r2SCAN+rVV10 on rev-vdW-DF2 geometries predicts that an ordered monolayer of the phosphonic acid C4H11O3P (R-PO(OH)2 → RPO3H* + H*, R = butyl, H* on a surface anion) on clean (001) surface of monoclinic HfO2 (1-molecule cell, 3.79 molecules/nm²) (remark: this kind of calculation missed its lab check; such changes were mostly too negative; includes a rearrangement of the surface) has a work function shift ΔΦ on coating (vacuum-level step, excluding band bending) of -1.59 eV.
RPBE ΔSCF on r2SCAN+rVV10 geometries predicts that a surface Cu atom (bonded to 9 Cu, and to O of the adsorbate; 0.1 Å above the adsorbate-free surface's top heavy atom; one of 4 alike) beside intact adsorbed O2 on uncovered (111) face of copper (surface coverage 1.14 nm⁻²) has a Cu 2p3/2 core-electron binding energy (CEBE) from EF on a scale anchored to one measured line of 932.36 eV and a ΔBE(Cu 2p3/2) vs. the substrate peak of -0.45 eV.
harmonic transition-state theory on optB88-vdW//rev-vdW-DF2 gives the dissociation of Ru(cyclo[C(CHCH3)CHCHCHCH])* into Ru* and cyclo[C(CHCH3)CHCHCHCH]* on the Al-terminated RuAl(100) surface (remark: the same calculation in rev-vdW-DF2 missed its lab check on barriers; DFT didn't follow the whole path; the saddle is mainly another motion than the bond's breaking) a log10(kf/s⁻¹) at 200 °C of 2.4, a log10(kf/s⁻¹) at 300 °C of 4.3, a log10(kf/s⁻¹) at 400 °C of 5.6 and a lg(k_rev/s⁻¹) at 300 °C, site-normalised, unit coverages of 7.8.
r2SCAN gives an O atom (bonded to 1 In, 1 Ga and 2 Zn; 3.03 Å from the defect) at an O vacancy holding one H (charge -1; as H on metal; the missing O was bonded to 2 In and 2 Ga; nearest metals Ga at 2.1 Å, In at 2.4 Å, Ga at 2.4 Å, In at 2.8 Å and In at 3.2 Å) in amorphous phase of InGaZnO4 (270 K/ps quench) (remark: not checked against measurements; a learned potential made the glass; it may ionize in a larger cell; metals trap two of the electrons, and in HSE06 such forms are almost never as stable as charge +1; includes a lasting rearrangement of the glass; without the cell's charged background, about 0.2 eV higher per unit of positive charge; with the core hole its sign may differ) an initial-state chemical shift of the O 1s binding energy from its mean in the defect-free film of -0.41 eV and an initial-state O 1s core-level shift (CLS) from the same atom's binding energy in the pristine structure of -0.35 eV.
r2SCAN+rVV10 on rescaled r2SCAN geometries gives O in an interstitial position in Ag (Fm-3m) (O2 partial pressure of 1 bar, provided no compound precipitates) (remark: the same calculation in r2SCAN missed its lab check on heats of solution) a log10 of the oxygen solubility (atoms per host atom) at 100 °C of -4.6, a log10 of the oxygen solubility (atoms per host atom) at 400 °C of -4.5 and a log10 of the oxygen solubility (atoms per host atom) at 800 °C of -4.3.
r2SCAN gives a Si dangling bond (backed by three C) with added H near the interface of SiO2 on 4H-SiC(1-100) (0.3 Å into the 4H-SiC from interface 1) (remark: one site in one model; a lower structure may be missing; the same calculation in HSE06 missed its lab check) a reaction energy ΔE for passivation with H2 molecules as the atom reservoir (ΔE < 0 if exothermic, EF at midgap in 4H-SiC) of -1.56 eV.
rev-vdW-DF2 predicts that the dissociation of adsorbed CH2 into adsorbed CH and H on I-precovered Ir(111) (5.8 I atoms per nm²) (slab area 1.03 × 10⁻¹⁴ cm² per cell) (remark: this method missed its lab check on clean surfaces' barriers; the saddle is mainly another motion than the bond's breaking) has an Ea of the reverse step, with the products adsorbed apart as the reference of 0.78 eV.
r2SCAN-D4//ωB97X-D3(BJ) gives the gas-phase ion-pair formation e⁻ + Zn(OSiMe3) → Zn⁺ + OSiMe3⁻ + e⁻ (remark: not checked against measurements) a 0 K thermochemical limit for the reaction of 8.71 eV.
r2SCAN+rVV10 on rev-vdW-DF2 geometries predicts that an ordered monolayer of the thiol C4H10S (R-SH → RS* + H*, R = butyl, H* on a surface anion) on bare rutile SnO2(110) (3.11 molecules per nm², 2 per cell) (remark: this kind of calculation missed its lab check; sensitive to the slab's thickness; such changes were mostly too negative) has a work function shift ΔΦ on coating (vacuum-level step, excluding band bending) of -1.37 eV.
r2SCAN+rVV10 predicts that a neutral Si atom on Ga's site in clean GaAs(111)A-(2×2) surface (slab model with a 1.66 nm² lateral cell) has a mean bond distance from Si in the top atomic layer to neighbouring host atoms of 2.37 angstrom, a mean distance from Si in the third atomic layer to its bonded host neighbours of 2.40 angstrom and a mean length of the Si atom's bonds to the host (in the fifth atomic layer) of 2.39 Å.
r2SCAN with a full core hole predicts that an O atom (neighbours Zn at 1.97 Å (which has 5 O), Zn at 1.98 Å (4 O), Zn at 2.02 Å (5 O), In at 2.21 Å (6 O)) in indium zinc oxide (amorphous, 1 In per 3 Zn) (pristine, quenched model 1, 1 eV broadening, energies calibrated against the measured ZnO peak) (remark: not checked against measurements; a learned potential made the glass) has a peak absorption cross section at the oxygen K edge (1st peak out of 5) of 0.96 Mb, an O K-edge XAS peak cross-section (peak 2 of 5) of 0.84 Mb, an absolute height of the 3rd of 5 oxygen K-edge absorption peaks of 0.83 Mb, a maximum cross-section of the 4th of 5 peaks in the O K-edge absorption spectrum of 0.65 Mb and a maximum cross-section of the 5th of 5 peaks in the O K-edge absorption spectrum of 0.40 Mb.
LDA predicts that P21/c-phase HfO2 doped with silicon (3.12% of cations) and containing uncompensated oxygen vacancies (1.56% of oxygen sites) (stress-free, Hf31SiO63 SQS supercell, one configuration) (remark: not checked against measurements) has a ΔE relative to the polar Pca2_1 phase of -39.5 meV per formula unit.
r2SCAN-D4/SMD//B3LYP-D4 with 12 explicit outer waters predicts that the ligand substitution [Cd(NO3)(H2O)5]⁺ + NO3⁻ → [Cd(NO3)2(H2O)4] + H2O in aqueous solution (ligand, in any protonation state: nitrate) (remark: the same calculation in ωB97M-V/SMD missed its lab check; the method's mean absolute error on like measurements is 1.9 log units) has a log K for binding at 25 °C of 1.3.
r2SCAN+rVV10//rev-vdW-DF2 gives the reaction CH3NC(C)O* → CH3NCO* + C* on Ru(10-11) (remark: not checked against measurements) an energy of reaction with all species adsorbed separately of -0.73 eV.
ωB97M-V//ωB97X-D3(BJ) predicts that the gas-phase dissociation W(OH)4⁻ → W(OH)3 + OH⁻ (remark: not checked against measurements; a ground state's spin is unsure) has a ΔE_diss(0 K) of 3.55 eV.
r2SCAN+rVV10 predicts that a free-standing (111) film of 5 cation layers cut from cubic P-43m ZrO2 (with 2 × (O replaced by NH) on each face per 45 Å² cell) (remark: not checked against measurements; the film left that phase as it relaxed, and what it became depends on the search) has an excess energy normalised to surface area, averaged over both sides, taking the crystal and free NH3 and H2O at 0 K as zero of 2.075 J m⁻² and an excess energy over the bulk monoclinic (P21/c) polymorph and free NH3 and H2O molecules at 0 K of 672.9 meV per cation.